Computed values

crystal, system, theory, remark, "log₁₀ of the net reaction rate per surface site (s⁻¹) at 150 °C, side reactions ignored", "log₁₀ of the net reaction rate per surface site (s⁻¹) at 250 °C, side reactions ignored", "log₁₀ of the net reaction rate per surface site (s⁻¹) at 350 °C, side reactions ignored", "log₁₀ of the net reaction rate per surface site (s⁻¹) at 450 °C, side reactions ignored"
amorphous SiO2 surface bearing 4.1 OH groups per nm², "reaction O-H* + BuCCH → O-(BuCCH·H)* (BuCCH = 1-hexyne), 1.45 nm² cell, gas at 10 Pa", transition-state theory on optB88-vdW//r²SCAN+rVV10, r2SCAN+rVV10 missed its lab check on sticking probabilities; one patch of a glass that a learned potential made; the slab has a lower form, -4.6, -3.9, -3.5, -3.3